Computed values

The H interstitial in 2H-MoS₂ (2H polytype, at the measured lattice, charge -1, atom: S with 1 H at 1.44 Å and 3 Mo at 2.43 to 2.74 Å, 1.4 Å from the defect) was studied in PBEsol ΔSCF on r2SCAN geometries (remark: such values missed their lab check, which had only other elements), where its S 2p XPS chemical shift relative to the defect-free host equals -0.03 eV.

A pair made of a missing Si atom and a S dopant on an O site in α-quartz SiO₂ (space group No. 154) (charge -2, atom: S with 1 O at 1.71 Å and 1 Si at 2.13 Å, part of the defect) was studied in HSE06 ΔSCF on r2SCAN geometries (remark: such values missed their lab check, which had only other elements), where its S 2p core-level shift with respect to S_O in the 0 charge state equals -0.86 eV.

A pair made of a missing Zn atom and a S dopant on an O site in wurtzite ZnO (charge 0, atom: S with 1 O at 1.76 Å and 2 Zn at 2.36 Å, part of the defect) was studied in HSE06 ΔSCF on r2SCAN geometries (remark: such values missed their lab check, which had only other elements), where its S 2p core-level shift with respect to S_O in the 0 charge state equals 1.74 eV.